DFT-r2SCAN gives Nb6TaW3 (P2_1/m, No. 11) a DOS(E_F) of 0.95 per eV per atom.

DFT-r2SCAN predicts that FeMgSc2 (P4/mmm, No. 123) has a density ρ of 3.51 g/cm^3.

r2SCAN+U predicts that AlMoO6Sr2 (I4/mmm, No. 139) has a nearest-neighbour Mo–O distance of 1.90 Å, a nearest-neighbour Al–O distance of 1.91 Å and a nearest-neighbour Sr–O distance of 2.73 Å.

r2SCAN+rVV10 predicts that C12H16BN6NaS3 (P-1, No. 2) has an EFG V_zz (Na) of -0.78 ×10²¹ V/m², an asymmetry parameter of the electric field gradient at Na of 0.57, a Na quadrupolar coupling magnitude of 1.95 MHz, a highest-frequency Na NQR line of 1.03 MHz, an EFG V_zz (B) of -1.63 ×10²¹ V/m² and an asymmetry parameter of the electric field gradient at B of 0.04.

r2SCAN + spin-orbit coupling gives Cd4F10Hg (R-3m, No. 166) a spin splitting of the valence band of 0.00 meV, a valence-band linear Rashba/Dresselhaus spin-splitting coefficient of 0.00 eV Å, a spin-splitting energy ΔE (CB) of 0.00 meV and a linear spin-splitting coefficient of the conduction band of 0.00 eV Å.

r2SCAN+rVV10 gives Ba3P3Sn (P2_1/c, No. 14) a CB effective mass m_e* at 9° from the a* direction of 0.54 m0, an effective mass m_n* for electrons 9° away from the c axis of 1.3 m0 and a m_e*[010] of 1.4 m0.

DFT-r2SCAN gives Mg2Pd4SnSb (R-3m) an EFG V_zz (Mg) of 0.04 ×10²¹ V/m², an EFG V_zz (Sn) of -0.79 ×10²¹ V/m², an asymmetry parameter of the electric field gradient at Sn of 0.00, an EFG V_zz (Sb) of 1.47 ×10²¹ V/m², an asymmetry parameter of the electric field gradient at Sb of 0.00 and a Sb quadrupolar coupling magnitude of 19.3 MHz.

DFT-r2SCAN predicts that BaGaMgZn2 (Imm2, No. 44) has an imaginary part of the dielectric constant due to interband transitions at 3 eV of 12 and an imaginary part of the dielectric constant due to interband transitions at 5 eV of 3.9.

DFT-r2SCAN predicts that MoNb4Ru (P4/mmm, No. 123) has a Ru quadrupolar coupling magnitude of 58.8 MHz and a highest-frequency Ru NQR line of 17.6 MHz.

r2SCAN+rVV10 predicts that Rb2BeBr4 (P21/m) has a nearest-neighbour Be–Br distance of 2.18 Å and a nearest-neighbour Rb–Br distance of 3.33 Å.

DFT-r2SCAN predicts that InMgN2Zr4 (P-6m2, No. 187) has a mean atomic volume of 17.8 Å³/atom.

r2SCAN+U gives Br6CdKPu (P-31c, No. 163) an energy above the convex hull of 23 meV per atom and a density ρ of 4.39 g/cm^3.

DFT-r2SCAN predicts that NiRuScZn (F-43m, No. 216) has a Re(ε) at 633 nm of -2.1 and an Im(ε) at 633 nm of 20.

r2SCAN+U predicts that Ag3NiO8Pd3 (C2/m, No. 12) (remark: elastically unstable) has a C46 of 1.4 GPa.

DFT-r2SCAN predicts that InPd2Sr2 (Fdd2, No. 43) has an absorption cross section per unit volume of a small sphere in water from 400 to 700 nm of 31 μm²/μm³ and an absorption cross section per unit volume of a small sphere in water from 700 to 1350 nm of 5.5 μm²/μm³.

DFT-r2SCAN gives CuNiSiSr (P-3m1, No. 164) a lightness (L*) of 78, a redness (a*) of 2, a CIE 1976 b* coordinate of 12 and a chroma in the CIE L*a*b* colour space of 12.

r2SCAN+U gives Ba2Cu3LaO6 (P4/mmm, No. 123) a net spin moment of 0.00 μ_B/atom.

DFT-r2SCAN predicts that Ca3LaPt4 (P4/mmm, No. 123) has a width of the photon-energy range with hyperbolic dispersion of 0.00 eV and an average imaginary part of the interband relative permittivity (800–2500 nm) of 23.

r2SCAN+U gives I6RbTl2U (R3, No. 146) an absolute difference between majority- and minority-spin VBM energies of 1.07 eV and a spin splitting between the conduction band edges of 0.38 eV.

DFT-r2SCAN gives CuLa2Zn (Fm-3m, No. 225) a plasma energy of 4.66 eV, a root mean square (RMS) electron velocity on the Fermi surface of 4.31 ×10⁵ m/s and a ρ_0λ product of 11.8 ×10⁻¹⁶ Ω m².

r2SCAN+rVV10 predicts that Ba3Ni2Sb4 (C2/m, No. 12) has a Bader volume averaged over Ba sites of 30.1 Å³, a Bader volume averaged over Ni sites of 18.2 Å³ and a Bader volume averaged over Sb sites of 39.5 Å³.

DFT-HSE06 gives AgCl4In (P-42c, No. 112) a calculated energy gap of 3.79 eV.

DFT-r2SCAN predicts that CrCo4Ni (P4/mmm) has a magnetic moment at the Cr site of -0.09 μB and a magnetic moment at the Ni site of 0.77 μB.

r2SCAN+U predicts that La2MnCrO6 (P21/c) has a net spin moment of 0.00 μ_B/atom.